Within r²SCAN, hexagonal V5Os3B12 in P-6m2 is found to have a bulk modulus B of 307 GPa.
LiPN2 in P41212 was studied in r²SCAN, where its bulk modulus B equals 142 GPa.
orthorhombic Pt2NiIn in Cmcm was studied in r²SCAN, where its net magnetization equals 0.00 Bohr magnetons per atom.
monoclinic LuAg3Br6 in P2/m was studied in r2SCAN+rVV10, where its formation energy equals -1.08 eV per atom.